Computed values

crystal  symmetry  method  result
YAuAgAl  Imm2  vdW-DF-C09  density of states within about 0.4 eV of the Fermi level 0.395 states/eV per atom
ZrSrP2O8  C2/m, no. 12  RS-DDH  computed smallest direct gap 7.559 eV